{"formula": "α-cristobalite SiO2(101) with 4.9 single silanols per nm²", "case": "band of the torsion of OH bonded to Hf (one mode per cell) at the reacting site before the step Hf-O-H* + InMe3 → Hf-O-InMe2* + CH4 (earlier: HfCl4 binds at O-H and loses Cl as HCl, then H2O replaces the grafted group's Cl with OH, releasing HCl (three times)), 1.6 nm² cell", "xc": "rev-vdW-DF2", "remark": "such values missed their lab check in r2SCAN+rVV10; less sure, as it couples to atoms that were held", "harmonic wavenumber [cm-1]": 419}